{"formula": "sp²-bonded a-BN", "case": "reaction B-N + H2 → B-H + H-N of one molecule with one B-N bond, after reaction at a single typical 1.44 Å bond, target B originally 3-fold coordinated by N, leaving N 3-fold by B at 110° and 119° to the bond", "xc": "r2SCAN+rVV10", "remark": "the glass is a bond-switching model", "distance from the attacked B to the leaving N [Å]": 2.53, "distance from the attacked B to the molecule's attacking H [Å]": 1.18, "distance from the molecule's attacking H to the transferred H [Å]": 2.03, "distance from the leaving N to the transferred H [Å]": 1.02}